First-principles data

Formula  Symmetry  System  Method  Remark  Result
ordered Mg₀.₅Zn₀.₅O  -  (010)-oriented film, about 11 Å thick ({10-10} on the underlying hexagonal axes)  optB88-vdW  -  ionization energy 5.48 eV
(100) MoGeSi surface  Pmn2₁  5.1 Å film  PBE  -  surface energy γ 1.93 J/m2
(110) Pb₃SeTe₂ surface  I4/mmm  9.5 Å film  PBEsol  -  ionization energy 4.46 eV
VNbS4  Cmmm  -  PBEsol  -  unit cell dimension a 8.216 Å; unit-cell edge length b 8.277 Å; c-axis lattice parameter 3.216 Å; crystallographic density Dx 4.132 g/cm3; average nearest-neighbor distance ⟨dNN⟩ 2.330 Å; shortest interatomic distance 2.289 Å
(100) FeTa₂O₆ surface  P4₂/mnm  9.6 Å film  PBEsol  -  electron work function 5.25 eV
Si₂Ge₂H  -  2D sheet, with Br for the outermost H  PBE  -  electron affinity 4.90 eV
PtPdGeSi  Pmn21  (100) surface, 5.4 Å film  SevenNet-l3i5 (machine-learned potential)  -  surface energy γ 1.08 J/m2
Pd₃Pt₂NiSiGe₂  Pm  -  r2SCAN  -  mean density of states in a window of roughly ±0.4 eV centred on EF 0.243 states/eV per atom; Pd₃Pt₂NiGe₃–Pd₃Pt₂NiSi₃ mixing energy (Pm endmembers as reference) 2.222 meV atom⁻¹
C15 SrAl₂  -  neutral Sr vacancy, 48-atom cell  LAK  doubtful: the average over energy may be far from the value at the Fermi level itself, and can even change the other way  mean density of states in a window of roughly ±0.4 eV centred on EF 0.497 states/eV per atom
ordered WS₁.₅Se₀.₅  P3m1  neutral S vacancy (site 1 of 3), 24-atom cell  HSE06@PBE  -  theoretical largest gap near EF 1.071 eV; theoretical ε(lowest unoccupied) − ε(highest occupied) 1.071 eV
CaCu₅  P6/mmm  neutral Cu-on-Ca antisite, 36-atom cell  PBEsol  -  average nearest-neighbor outward relaxation at the defect site -0.082 Å; maximum host-atom displacement 0.309 Å
Ba₃C  P6₃/mcm  -  PBE  -  unit cell dimension a 7.779 Å; c-axis lattice parameter 7.370 Å